Calculated properties

[PBEsol + dilute-defect thermodynamics] hexagonal Pd2Si (space group P-62m, #189), Pd-rich by 0.2 at.% (remark: the same calculation in r2SCAN missed its lab check on diffusion in compounds; the crystal distorts easily, so it may depend on the cell): Q_eff (Pd vacancy, ∥ c, 300 °C), formation plus migration = 2.58 eV, Q_eff (Si vacancy, ∥ c, 300 °C), formation plus migration = 0.63 eV, c-axis effective activation energy for diffusion mediated by Pd interstitials at 300 °C, E_f + E_m = 1.77 eV, c-axis effective activation energy for diffusion mediated by Si interstitials at 300 °C, E_f + E_m = 1.89 eV
[transition-state theory on ωB97M-V//r²SCAN+rVV10] amorphous HfO2 with 6.7×10¹⁴ OH/cm², tetrakis(tert-butoxo)hafnium adsorbed, 2.39 nm² supercell, gas pressure 10 Pa (remark: not checked against measurements; one patch of a glass that a learned potential made): log10(θ) at adsorption-desorption equilibrium for the intact molecule, 250 °C, reactions ignored = 0.0
[r²SCAN+rVV10] 2-atom Cu cluster on the bare, p(2×2)-reconstructed Ge(100) surface with buckled dimers, best structure from the search, no reaction with the substrate (remark: this method missed its lab check; an atom lies within the surface): energy per atom to break the cluster up completely into isolated adatoms on the surface = 0.39 eV, E_(N−1) + E_1 − E_N (adsorbed clusters and isolated adatom) = 0.79 eV, formation energy per atom with respect to bulk metal = 0.70 eV, average binding energy per atom of the supported cluster, free-atom reference (positive = bound) = 3.43 eV
[ωB97X-D3(BJ)] gaseous ZnMe2(SMe2)⁻, doublet, in loosely held pieces, anion of: (dimethyl sulfide)dimethylzinc (remark: the ion is at best metastable): Zn partial atomic charge (Hirshfeld) = 0.32 e, Hirshfeld spin population on the Zn atom = 0.03